DFT results

[PBEsol] ordered Sc0.4Ga0.6N (Imm2): K0 = 166 GPa
[PBEsol] C3 Hf1 Ta2 (Immm): lowest Γ-point phonon frequency excluding acoustic modes (imaginary reported as negative) = 130.4 cm^-1, electron-phonon coupling parameter = 0.583, electron mean free path at 300 K = 6.245 nm
[PBEsol+U+SOC] BaVF6 (R-3m) (remark: doubtful): hole effective mass (harmonic mean over directions) = 5.750 m0
[GLLB-SC] Cs1 In1 O8 W2 (P-3m1): calculated minimum direct energy gap = 7.401 eV
[LDA] Ag1 As2 Ga3 Te2 (P-4m2): ΔEf = -0.23 eV/atom
[HSE06] Al4 As2 In1 P3 (I-4m2): calculated minimum direct energy gap = 1.896 eV, G_VRH = 44.03 GPa, Young's modulus E in the Hill approximation = 111.7 GPa, C11 = 148.8 GPa, C12 = 33.60 GPa, C13 = 60.24 GPa
[PBEsol] K4H3F (I4/mmm): lowest Γ-point phonon frequency excluding acoustic modes (imaginary reported as negative) = 88.85 cm^-1
[r2SCAN] Cd1 Hg2 S1 Te3 Zn1 (Amm2), under biaxial strain of -1.6% in the (001) plane: atomic volume = 30.7 Å^3/atom
[r2SCAN] Bi2 Br1 Cl1 Mg2 S4 (Cm) (remark: without LO-TO splitting): highest Γ-point phonon frequency = 333 cm^-1
[PBEsol] CsLi5Bi2 (P3m1): calculated band-gap energy = 0.00 eV
[PET-OMAD-S (machine-learned potential)] N2 Na1 Sb1 (R-3m): C44 = 40.54 GPa, Voigt-Reuss-Hill Poisson ratio ν_VRH = 0.220, polycrystalline longitudinal sound velocity = 5.934 km s⁻¹, transverse elastic wave velocity in the polycrystal = 3.554 km s⁻¹, ΘD (elastic) = 502.9 K
[PBEsol] Ba2 Ca6 La3 Sr1 (I4mm): lowest Γ-point phonon frequency excluding acoustic modes (imaginary reported as negative) = 37.34 cm^-1
[SCAN+rVV10] MgZn3S2Se2 (Pm): atomic volume = 21.5 Å^3/atom
[rSCAN] L12 TaRh3: D(E) averaged from about 0.2 eV below to about 0.2 eV above EF = 0.510 states/eV per atom, avg. Fermi velocity vF = 5.477 10⁵ m/s
[r2SCAN] ordered Sn0.5Ge0.2Si0.3 (R3m): atomic volume = 27.9 Å^3/atom
[PBEsol] GaAl2PAs2 (P3m1): C13 = 38.83 GPa, C33 = 149.5 GPa, C44 = 37.70 GPa, Voigt-Reuss-Hill Poisson ratio ν_VRH = 0.263, empirically estimated Vickers hardness = 6.469 GPa, polycrystalline longitudinal sound velocity = 5.896 km s⁻¹
[SevenNet-0 (machine-learned potential)] Al1 Ga1 Y6 Zn4 (C2/m): K0 = 62 GPa
[r²SCAN+D3(BJ)] Al2 As1 In2 P1 Sb2 (Fmm2), ε_[100] = -2%, uniaxial: elastic strain energy = 3.132 meV/atom, σ (uniaxial, tension positive) = -1.839 GPa
[SCAN] Ca1 Mg1 O2 (P4/nmm): atomic volume = 12.5 Å^3/atom
[HLE16] O6 Ta1 V1 Zn1 (P1): average electronic part of the relative permittivity = 3.609, long-wavelength refractive index n∞ averaged over polarisation directions = 1.900
[MACE-MPA-0 (machine-learned potential)] Al1 Cu3 (R-3m): atomic volume = 12.8 Å^3/atom
[PBEsol] Ir2 Y3 Zn1 (P4/mmm) (remark: doubtful: the k-mesh, or the interpolation on it, may be too coarse): ħω_p (directional average) = 4.771 eV, in-plane Drude plasma frequency = 5.316 eV, intraband plasma frequency ωp (E ∥ c) = 3.430 eV
[MS-B86bl] Er1 O2 Sc1 (R-3m): D(E) averaged from about 0.2 eV below to about 0.2 eV above EF = 1.344 states/eV per atom, avg. Fermi velocity vF = 0.826 10⁵ m/s, spin polarization P close to the Fermi level = -87.63 %, maximum spin magnetic moment on a single atom = 2.647 Bohr magnetons
[PBEsol] CaAuLiGe2 (I-4m2): C33 = 137.6 GPa, C44 = 41.06 GPa, Voigt-Reuss-Hill Poisson ratio ν_VRH = 0.267, polycrystalline longitudinal sound velocity = 4.176 km s⁻¹, transverse elastic wave velocity in the polycrystal = 2.355 km s⁻¹, ΘD (elastic) = 292.8 K
[PBEsol+D3(BJ)] Sr2IrH5 (I4mm), +3.6% uniaxial strain along [001]: calculated band-gap energy = 0.59 eV
[r²SCAN+D3(BJ)] ScAs3Se4Te2 (Cm), on the lattice of ScSb3Se4Te2: average distance from each atom to its closest neighbor = 2.551 Å, avg. 1NN shell distance (As site) = 2.826 Å
[mBJ] Be1 S2 Se1 Zn2 (I-4m2): hole effective mass (harmonic mean over directions) = 0.525 m0
[PBEsol] CuAu-I ordered In0.5Ga0.5As (P-4m2), ε_[001] = +3%, uniaxial: elastic strain energy = 4.370 meV/atom, σ (uniaxial, tension positive) = 1.929 GPa
[PBEsol+SOC] Gd1 Nb1 O4 (I41/amd), fixed GdVO4 cell: maximum spin magnetic moment on a single atom = 6.735 Bohr magnetons, maximum magnitude of the site-projected orbital moment = 0.013 Bohr magnetons
[LDA] ordered Mg0.75Zn1.25Ge (P-43m): ΔEf = 0.00 eV/atom
[PET-OMat-S (machine-learned potential)] Ag1 Cu1 In2 Te4 (I-42m), under biaxial strain of -1% in the (001) plane (remark: without LO-TO splitting): highest Γ-point phonon frequency = 168 cm^-1
[PBEsol] gamma-CuI (F-43m): a-axis lattice constant = 5.937 Å, mass density = 6.046 g/cm3, average distance from each atom to its closest neighbor = 2.571 Å, shortest I–neighbor distance in the first coordination shell = 2.571 Å, longest I bond length in the first coordination shell = 2.571 Å; vs experiment: a = 6.05 Å, density 5.62 g/cm³ (288 to 298 K)